We ran RPBE ΔSCF on r²SCAN+rVV10 geometries on a surface Ru atom (bonded to O and 9 Ru, and to 2 C and W of the adsorbate; 0.9 Å below the adsorbate-free surface's top heavy atom) beside reacted W(CO)6 (split into C5O5W (on Ru) and CO (on Ru)) on Ru(0001), with a quarter layer of O in hcp hollows (2×2) (coverage 0.99 per nm²) (remark: its lab check passed, but had no case like this; other products may be lower) and found that its core-level Ru 3d5/2 binding energy (from the Fermi level, calibrated to one measured line) is 280.13 eV and its core-level Ru 3d5/2 binding-energy shift (relative to the substrate's own line) is 0.13 eV. We ran RPBE ΔSCF on r²SCAN+rVV10 geometries on a surface Ru atom (bonded to H, 6 Al and 4 Ru, and to C of the adsorbate; 0.1 Å above the adsorbate-free surface's top heavy atom) beside intact adsorbed C2H4 on bare (110) face of RuAl (adsorbate coverage of 1.00 per nm²) (remark: its lab check passed, but had no case like this; its calibration, in a metal, may not carry over) and found that its core-level Ru 3d5/2 binding energy (from the Fermi level, calibrated to one measured line) is 278.73 eV.